compound; system; theory; remark; result
a-InZnO (In:Zn = 1:3); "Zn atom (bonded to 4 O; to 5 O without the defect; 3.69 Å from the defect) at an O vacancy (charge 0; the missing O was bonded to 1 In and 3 Zn; nearest metals Zn at 1.5 Å, Zn at 1.5 Å, In at 2.1 Å, Zn at 2.5 Å and Zn at 3.0 Å)"; DFT-r2SCAN; "such values missed their lab check; a learned potential made the glass; it may ionize in a larger cell"; "⁶⁷Zn NMR quadrupolar coupling parameter C_Q 28.0 MHz; asymmetry parameter η of the electric field gradient tensor 0.69"
a-GaZnO (Ga:Zn = 1:2); "Zn atom (bonded to 4 O; 2.72 Å from the defect) at an O vacancy (charge +2; the missing O was bonded to 2 Ga and 2 Zn; nearest metals Zn at 2.1 Å, Ga at 2.5 Å, Ga at 2.6 Å, Ga at 2.6 Å and Zn at 2.7 Å)"; HSE06 on r²SCAN geometries; "such values missed their lab check; a learned potential made the glass"; ⁶⁷Zn NMR quadrupolar coupling parameter C_Q 40.6 MHz